r2SCAN + Boltzmann transport with a constant mean free path gives Mg2Ga (P-62c) (r2SCAN structure) (remark: this method missed its lab check; the bands' parts of the mean Hall coefficient nearly cancel, so unequal scattering could change even its sign) an ordinary low-field Hall coefficient RH for B ∥ a at 295 K (negative for electrons) of 0.198 ×10⁻¹⁰ m³/C, a low-field ordinary RH (295 K, H ∥ c) of 2.60 ×10⁻¹⁰ m³/C and a direction-averaged ordinary low-field Hall coefficient RH at 295 K (negative for electrons) of 0.998 ×10⁻¹⁰ m³/C.